Task: estimate the DFT (r2SCAN) result for interstitial As in diamond cubic Si (total spin moment of 0 μB in the +3 charge state and 1 μB in the +2 charge state) (remark: the same atoms are lower as another defect; it has rearranged away from the named sites; one charge is never the lowest (negative U); from an extrapolated curve; such values missed their lab check).
Answer: structural relaxation energy of the q = +3 state from the atomic positions of the q = +2 state 0.97 eV

Q: What does HSE06 on r2SCAN geometries give for an O atom (bonded to 3 In and 1 Ga; 3.99 Å from the defect) at interstitial H (charge +1; as a hydroxyl; nearest metals In at 2.6 Å, In at 2.8 Å, In at 2.9 Å, In at 3.0 Å and Ga at 3.1 Å) in amorphous In-Ga-Zn oxide (In:Ga:Zn = 2:2:1) (remark: such values missed their lab check; a learned potential made the glass)?
A: The ¹⁷O C_Q is -3.69 MHz.

Task: estimate the DFT (r2SCAN) result for O$_2$ as a molecular interstitial in an amorphous In$_2$O$_3$ matrix (site by a void, relaxed structure for q = 0: triplet O$_2$, r(O–In) = 2.54 Å at one end, no O–metal bond at the other) (remark: a learned potential made the glass; not checked against measurements, and a related check on crystals missed; one site in one model; in a larger cell the conduction band may take its electrons).
Answer: correlation energy U 0.47 eV

Q: What does r2SCAN-D4//ωB97X-D3(BJ) give for gaseous Mo(NtBu)2(NMe2) (name: bis(tert-butylimido)(dimethylamido)molybdenum) (remark: not checked against measurements)?
A: The ionization energy without geometry relaxation is 6.67 eV, the adiabatic ionization potential is 6.22 eV, the VEA is 0.72 eV, the adiabatic electron affinity (AEA) is 0.97 eV and the VDE of the anion is 0.93 eV.

Q: What does DFT (r2SCAN) give for an In atom (with a share of the trapped electrons; neighbours O at 2.16, 2.16 and 2.18 Å; nearest metal Zn at 2.70 Å; 1.69 Å from the defect) at an O vacancy (charge 0; the missing O was bonded to 2 In and 2 Zn; nearest metals In at 1.7 Å, Zn at 2.2 Å, In at 2.4 Å, Zn at 2.6 Å and Zn at 3.3 Å) in amorphous In-Zn-O with In:Zn = 2:1 (remark: such values missed their lab check, which had only other elements; a learned potential made the glass; the sign means little, as η is near 1)?
A: The ¹¹⁵In quadrupolar coupling constant C_Q is 245 MHz and the η (EFG) is 0.87.

Task: estimate the transition-state theory on HSE06-D3(BJ)//r2SCAN+rVV10 result for the reaction O-[C4H12NSi]* + Hf(NMe2)4 → O-Hf(NMe2)3* + [C4H12NSi]NMe2 (Hf(NMe2)4 = tetrakis(dimethylamido)hafnium) at a full inhibitor layer of bis(dimethylamino)dimethylsilane (bound by SiMe2(NMe2)2 + H* → SiC4H12N* + C2H7N; 1.8 per nm²), less one molecule per cell, on amorphous Al2O3 with 7.2 OH per nm² (1.11 nm² cell, gas at 10 Pa) (remark: not checked against measurements; crowded by its periodic images; from a constrained structure, not a true saddle; one patch of a glass that a learned potential made; the slab has a lower form; with estimated vibrations).
Answer: log10 of the net rate per site in s⁻¹ at 150 °C, ignoring competing reactions -8.6, log10 of the net rate per site in s⁻¹ at 250 °C, ignoring competing reactions -8.0 and log10 of the net rate per site in s⁻¹ at 350 °C, ignoring competing reactions -7.5

Q: What does r2SCAN-D4//ωB97X-D3(BJ) give for the gas-phase dissociative ionization e⁻ + SiH2(NEtMe) → SiH2 + NEtMe⁺ (rearranged) + 2 e⁻ (remark: not checked against measurements)?
A: The minimum energy thermochemically required for the reaction at 0 K is 8.43 eV.

Q: What does PBE0-D3(BJ)//ωB97X-D3(BJ) give for the gas-phase dissociative electron attachment e⁻ + BMe2(OH) → BMe(OH) + CH3⁻ (remark: not checked against measurements)?
A: The minimum energy thermochemically required for the reaction at 0 K is 4.36 eV.